Cu5GaO3S [Pc] / r2SCAN+rVV10 / ρ_calc: 6.27 g/cm³ / energy relative to competing phases: 79 meV atom⁻¹ / energy of cohesion: 4.32 eV per atom
Th2CuIn [Fm-3m] / r²SCAN / V/N: 26.3 Å³/atom
K2MnH4 [Pnma] / r²SCAN / E(lowest collinear) − E(spin spiral): 0.0 meV per magnetic atom / spin rotation per unit length along the spiral propagation direction: 0 ° per nm / angle away from parallel or antiparallel alignment for the spiral's nearest rotating spins: 0.00 ° / fractional lowering of the spin-twist energy by competing exchange: 35 %
Mn2IrPt [P4/mmm] / r²SCAN / ρ_calc: 14.58 g/cm³ / energy of cohesion: 5.40 eV per atom / DOS at E_F: 0.726 per eV per atom